When the (Cu_{i}–Sc_{Hf}) defect complex in monoclinic hafnium(IV) oxide (charge -1, spin 1/2, about C1 symmetry, nucleus: Hf with 7 O at 2.08 to 2.26 Å and 1 Cu at 2.68 Å, 2.68 Å from the atom with the most spin) is calculated with HSE06 hybrid DFT (remark: hardly checked against measurements for such a metal; this charge is never the stable one; the orbital term is left out, and may be large; the isotropic part lacks core polarization), the ¹⁷⁷Hf principal hyperfine coupling constant (smallest in magnitude) is 4.41 MHz, the ¹⁷⁷Hf A-tensor eigenvalue of intermediate magnitude is -5.50 MHz and the principal component of A(¹⁷⁷Hf) with the largest absolute value is -7.90 MHz.